In2TeS4 (C2/m, monoclinic) ((001) plane strained biaxially by -2.25%, remaining dimensions unchanged) was studied in MACE-MPA-0+D3(BJ) (machine-learned potential), where its energy relative to the unstrained cell equals 6.275 meV/atom and its mean in-plane stress, positive in tension equals -1.819 GPa.
Within SG4, Y2SiC2N6 (C2/m, monoclinic) is found to have a mean electronic relative permittivity of 5.024 and a long-wavelength refractive index (mean over directions) of 2.241.
SnSc4S7 (P-3m1, trigonal) was studied in r²SCAN+rVV10, where its lowest optical phonon at the zone centre (negative if imaginary) equals 19.98 cm⁻¹.
BaCu2Al (R-3m, rhombohedral) (+2.25% strain applied along the [0001] axis) was studied in LDA (remark: without LO-TO splitting), where its top optical phonon equals 340 cm⁻¹.
Within r²SCAN+SOC, Nb5Pb (Cmmm, orthorhombic) is found to have a volume of 18.8 Å³ per atom.
Zn4SeTe3 (Pmm2, orthorhombic) was studied in HSE, where its calculated band gap equals 1.93 eV.
Within BEEF-vdW, FeCoSn4 (I422, tetragonal) (remark: doubtful) is found to have an energy of mixing from FeSn2 and CoSn2 in the I4/mcm structure of 22.45 meV/atom.
Within GAM, WCo8 (I4/mmm, tetragonal) is found to have a net moment of 1.19 μB per atom.